DFT results

Crystal & Space group & System & Theory & E_vac − E_VBM [eV] \\
\hline
Sr2NH & R-3m & (10-10) slab, 5.4 Å film & HSE06 hybrid DFT & 2.47 \\
Sr5N2S2 & C2/m & (100) surface, 11.3 Å film & optB88-vdW & 3.36 \\
OsSrO3 & C2/m & (001) slab, 16.4 Å film & DFT-LDA & 4.03 \\
In2Ag2GeO6 & C2/m & (110) slab, 9.4 Å film & GGA-PBEsol & 4.90 \\